Simulation summary

1. La2Pa4O13 (space group C2/m): r²SCAN formation enthalpy -3.8 eV per atom
2. Ag$_{3}$Sb (space group Pm$\bar{3}$m, No. 221): r²SCAN formation enthalpy 0.1 eV per atom [experiment: Ag3Sb (phase not stated): formation enthalpy -23 kJ/mol (298 K)]
3. Cu$_{2}$InS$_{3}$ (space group Cc, No. 9): r2SCAN+rVV10 magnetization M 0.0 Bohr magnetons per atom
4. Mg$_{2}$Mn$_{3}$N$_{10}$Si$_{5}$ (space group P1, No. 1): r²SCAN cell volume per atom 11 Å³ per atom
5. Be$_{6}$CoNi (space group P4/mmm, No. 123): r²SCAN (remark: the magnetic order is undecided) magnetization M 0.1 Bohr magnetons per atom
6. VRe3Ni2 (space group P-62m): r²SCAN crystallographic density D$_{x}$ 15.30 g cm⁻³, energy relative to the most stable decomposition products 201 meV atom⁻¹, cohesive energy 6.11 eV per atom, DOS at E$_{F}$ 0.66 per eV per atom
7. NaLi2AgO2 (space group Ibam): r²SCAN crystallographic density D$_{x}$ 4.25 g cm⁻³, energy relative to the most stable decomposition products 82 meV atom⁻¹, cohesive energy 3.49 eV per atom
8. beta-HfIN: r2SCAN+D3 magnetization M 0.0 Bohr magnetons per atom
9. FeLiNi$_{3}$O$_{5}$ (space group Cm, No. 8), transition: Néel: PBE+U linear response, mean field T_N^MFA (linear response) 389 K
10. Cl$_{5}$InPb$_{2}$ (space group Amm2, No. 38): HSEsol cell volume per atom 29 Å³ per atom
11. B$_{2}$CaO$_{6}$Zr (space group R$\bar{3}$, No. 148): r²SCAN crystallographic density D$_{x}$ 3.64 g cm⁻³, energy relative to the most stable decomposition products 9 meV atom⁻¹, cohesive energy 6.89 eV per atom
12. Cl$_{9}$Fe$_{2}$Tl$_{3}$ (space group P6$_{3}$mc, No. 186): r2SCAN+U+rVV10 maximum atomic magnetic moment μ$_{max}$ 3.96 μ_B, magnetization 0.00 T, magnetic energy difference ΔE = E$_{other}$ − E$_{FM}$ (lowest-energy other order) -78 meV per magnetic atom
13. MnO$_{4}$V (space group I4$_{1}$md, No. 109): r2SCAN+U cell volume per atom 10 Å³ per atom
14. ordered Rb$_{0.75}$Na$_{0.25}$Au (space group I$\bar{4}$m2, No. 119): r²SCAN crystallographic density D$_{x}$ 6.52 g cm⁻³, energy relative to the most stable decomposition products 108 meV atom⁻¹, cohesive energy 2.35 eV per atom
15. double perovskite Ba2FeMoO6 (space group Fm-3m): r²SCAN crystallographic density D$_{x}$ 6.61 g cm⁻³, energy relative to the most stable decomposition products -14 meV atom⁻¹, cohesive energy 5.72 eV per atom, DOS at E$_{F}$ 0.18 per eV per atom
16. SrMnSbF (space group P4/nmm): r²SCAN energy gain of the lowest magnetic state found (collinear or noncollinear) over the trial's own order 0.0 meV per magnetic atom, energy gain of noncollinear order at fixed geometry 0.0 meV per magnetic atom, energy gain of noncollinear order over the lowest collinear state 0.0 meV per magnetic atom, stabilisation energy of non-coplanar magnetic order with respect to the lowest-energy planar or collinear order 0.0 meV per magnetic atom, stabilization energy of the lowest collinear or noncollinear state relative to the ferromagnet 347 meV per magnetic atom, magnetisation with non-collinear order allowed 0.00 T
17. HfLuNbO$_{6}$ (space group Cm, No. 8): r²SCAN cell volume per atom 12 Å³ per atom
18. Lu$_{2}$O$_{5}$Se$_{2}$Ti$_{2}$ (space group P3m1, No. 156): r²SCAN magnetization M 0.0 Bohr magnetons per atom
19. Sb$_{3}$Sn$_{4}$ (space group R$\bar{3}$m, No. 166): r²SCAN crystallographic density D$_{x}$ 6.73 g cm⁻³, cohesive energy 2.91 eV per atom, DOS at E$_{F}$ 0.309 per eV per atom
20. ClO$_{2}$Ta (space group P2$_{1}$/m, No. 11): r2SCAN+rVV10 magnetization M 0.0 Bohr magnetons per atom
21. Ga$_{2}$Hf$_{6}$Os (space group P$\bar{6}$2m, No. 189): r²SCAN formation enthalpy -0.4 eV per atom
22. Cl$_{6}$Co$_{2}$Rh (space group Pnnm, No. 58): r2SCAN+rVV10 cell volume per atom 20 Å³ per atom
23. Br$_{4}$InK$_{3}$ (space group R3m, No. 160): r2SCAN+rVV10 formation enthalpy -1.7 eV per atom
24. AgF$_{2}$ (space group Immm, No. 71): r2SCAN+rVV10 formation enthalpy -1.3 eV per atom [experiment: AgF2 (Pbca): formation enthalpy -370 kJ/mol, or -1.28 eV/atom (298 K)]